First-principles data

ZrB2 (space group P6/mmm, No. 191), Cr diffusion by exchange with a vacancy, substitutional on the Zr site, paired with V_Zr | RPBE on r2SCAN geometries | transition-state chromium magnetic moment: 1.53 μ_B